First-principles data

[hybrid DFT (HSE06)] oxygen vacancy with incorporated fluorine near the interface between amorphous ZrO₂ and the amorphous Al₂O₃ beneath it, 5.2 Å deep in a-Al₂O₃, measured from interface 1 (remark: one site in one model; a nearby site is lower; a lower state of another sort isn't counted; not checked against measurements): Eb (positive if bound) vs. interstitial F 5.5 Å into amorphous Al₂O₃, EF at the conduction band minimum of amorphous ZrO₂ = -1.09 eV